{"compound": "reaction Co(CH3CH(CH3)NCHCNCH(CH3)CH3)(iPr-dad)* → Co(iPr-dad)* + CH3CH(CH3)NCHCNCH(CH3)CH3* on Co/Si-terminated CoSi2(110)", "system": "iPr-dad: 1,4-diisopropyl-1,4-diazabutadiene", "method": "RPBE//rev-vdW-DF2", "remark": "this method puts whole depositions too far uphill", "reaction energy (each species adsorbed separately) [eV]": -2.37}
{"compound": "reaction N2O* → NO* + N* on Rh(111) precovered with 1.3 hfac per nm²", "system": "1.57 nm² cell, hfac: hexafluoroacetylacetonate", "method": "optB88-vdW//rev-vdW-DF2", "remark": "not checked against measurements", "reaction energy (each species adsorbed separately) [eV]": -1.82}
{"compound": "amorphous Zr2Al2O7", "system": "reaction Zr-O + NH3 → Zr-NH2 + H-O of one molecule with one Zr-O bond, at one 2.02 Å bond picked as typical, with the attacked Zr bonded to 7 O, and the leaving O to 1 Al and 2 Zr at angles of 106° and 121° to the bond", "method": "r²SCAN+rVV10", "remark": "this method missed its lab check on reaction energies; a learned potential made the glass; other bonds change too; the search is unsure in glasses with a metal; the attacked bond doesn't fully break; includes a lasting rearrangement of the glass", "reaction energy (from the free gas and the empty glass, negative if favourable) [eV]": 2.05}
{"compound": "non-crystalline Nb2O5", "system": "reaction Nb-O + H2 → Nb-H + H-O of one molecule with one Nb-O bond, site selected as typical, Nb–O distance 2 Å, first shell of 6 O for the attacked Nb and 2 Nb for the leaving O, Nb–O–Nb = 163°", "method": "PBE0-D3(BJ) on r²SCAN+rVV10 geometries", "remark": "the same calculation in r2SCAN+rVV10 missed its lab check on reaction energies; a learned potential made the glass; other bonds change too; the search is unsure in glasses with a metal; reducing the cations instead may be far more favourable; the attacked bond doesn't fully break", "reaction energy (from the free gas and the empty glass, negative if favourable) [eV]": 1.20}
{"compound": "Cl-covered Si0.5Ge0.5(100) surface (2×1, 1 Cl on each dimer atom)", "system": "etch step (*Ge)(*Si)GeCl2 → the surface without it + GeCl2(g) (GeCl2 leaving; once the site has reacted with 1 HCl), at the Ge that starts bonded to Cl at 2.17, Cl at 2.18, Si at 2.41 and Ge at 2.45 Å, whose 2.41 Å bond breaks, whose 2.45 Å bond breaks, 1.22 nm² cell", "method": "RPBE//r²SCAN+rVV10", "remark": "r2SCAN+rVV10 missed its lab check on desorption; includes the strain of a crowded layer; one random arrangement of the alloy", "reaction energy (to the separated products) [eV]": -0.02, "desorption energy of the gaseous product [eV]": -0.43}
{"compound": "amorphous Si40O40N18C10H14 cell representing SiOCN with 11 at.% H", "system": "reaction Si-C + HBr → Si-Br + H-C of one molecule with one Si-C bond, lowest among the bonds of this kind examined", "method": "rev-vdW-DF2 on r²SCAN+rVV10 geometries", "remark": "the same calculation in r2SCAN+rVV10 missed its lab check on reaction energies; the glass is a bond-switching model", "reaction energy (from the free gas and the empty glass, negative if favourable) [eV]": -2.18}
{"compound": "reaction Ru(CH3NC(CH3)NCH2)(Me-amd)* → Ru(Me-amd)* + CH3NC(CH3)NCH2* on Ru(10-15)", "system": "Me-amd: N,N'-dimethylacetamidinate", "method": "rev-vdW-DF2", "remark": "this method puts whole depositions too far uphill", "reaction energy (each species adsorbed separately) [eV]": -0.38}
{"compound": "NH2/NH-terminated β-Si3N4(0001) (6.0 and 6.0 nm⁻², respectively)", "system": "reaction N-H* + N-Al(NH2)2* → (N)2Al(NH2)* + NH3 (condensation; following N-H* + AlMe3 → N-AlMe2* + CH4 and then N-AlMe2* + NH3 → N-AlMe(NH2)* + CH4 and then N-AlMe(NH2)* + NH3 → N-Al(NH2)2* + CH4; the grafted Al is bonded to one N and two NH2 of the surface), 1.50 nm² surface cell", "method": "r²SCAN+rVV10", "remark": "not checked against measurements", "reaction energy (to the separated products) [eV]": 1.32, "reaction energy (to the separated products, at the best site found) [eV]": 0.38, "reaction energy (to the adsorbed products, before desorption) [eV]": 0.52, "desorption energy of the gaseous product [eV]": 0.80}